* Pd2In in Pnma, orthorhombic, relaxed using the r2SCAN functional, b the shortest axis and c the longest: HSE06 + Boltzmann transport with a constant mean free path (remark: not checked against measurements) Δρ⊥/ρ0 (orbital, averaged over three axes, Bλ = 100 T·nm) 2.8 %, Δρ⊥/ρ0 (orbital, averaged over three axes, Bλ = 1000 T·nm) 53 %, orbital LMR at B × MFP = 100 T nm (mean of three axes) 2.0 %, orbital LMR at B × MFP = 1000 T nm (mean of three axes) 33 %